Task: estimate the DFT-r2SCAN result for an O atom (bonded to 2 In, 1 Ga and 1 Zn; 3.30 Å from the defect) at an O vacancy (charge +2; the missing O was bonded to 1 In, 2 Ga and 1 Zn; nearest metals Zn at 2.0 Å, In at 2.1 Å, Ga at 2.2 Å, Ga at 2.3 Å and In at 3.7 Å) in amorphous 3:1:2 indium-gallium-zinc oxide (remark: not checked against measurements; a learned potential made the glass; includes a lasting rearrangement of the glass; without the cell's charged background, about 0.2 eV higher per unit of positive charge; with the core hole its sign may differ).
Answer: initial-state contribution to the O 1s binding energy shift from the average over O atoms in the defect-free film 0.20 eV and change in the atom's initial-state O 1s binding energy on introducing the defect 0.07 eV

Q: What does DFT-r2SCAN give for an O atom (bonded to 4 In; 3.51 Å from the defect) at an O vacancy (charge 0; the missing O was bonded to 3 In and 1 Ga; nearest metals In at 1.5 Å, In at 2.1 Å, In at 2.4 Å, Ga at 2.8 Å and In at 3.7 Å) in a-InGaZnO4 (cooling rate 270 K/ps) (remark: not checked against measurements; a learned potential made the glass; with the core hole its sign may differ)?
A: The initial-state contribution to the O 1s binding energy shift from the average over O atoms in the defect-free film is 0.06 eV and the change in the atom's initial-state O 1s binding energy on introducing the defect is 0.04 eV.

Task: estimate the DFT-r2SCAN result for an O atom (bonded to 4 In; 3.12 Å from the defect) at an O vacancy holding one H (charge -1; as H on metal; the missing O was bonded to 2 In and 1 Ga; nearest metals In at 1.7 Å, In at 1.8 Å, In at 2.1 Å, In at 3.0 Å and In at 3.6 Å) in amorphous 4:1:1 indium-gallium-zinc oxide (remark: not checked against measurements; a learned potential made the glass; it may ionize in a larger cell; metals trap two of the electrons, and in HSE06 such forms are almost never as stable as charge +1; without the cell's charged background, about 0.2 eV higher per unit of positive charge; with the core hole its sign may differ).
Answer: initial-state contribution to the O 1s binding energy shift from the average over O atoms in the defect-free film 0.37 eV and change in the atom's initial-state O 1s binding energy on introducing the defect -0.31 eV

Q: What does DFT-r2SCAN give for an O atom (bonded to 4 Zn; 1.65 Å from the defect) at interstitial H (charge +1; as a hydroxyl; nearest metals Zn at 2.3 Å, Zn at 2.4 Å, Zn at 2.4 Å, Zn at 2.6 Å and Zn at 2.6 Å) in amorphous ternary oxide containing indium and zinc in a mole ratio of 1 to 3 (remark: not checked against measurements; a learned potential made the glass; without the cell's charged background, about 0.2 eV higher per unit of positive charge; with the core hole its sign may differ)?
A: The initial-state contribution to the O 1s binding energy shift from the average over O atoms in the defect-free film is -0.24 eV and the change in the atom's initial-state O 1s binding energy on introducing the defect is 0.12 eV.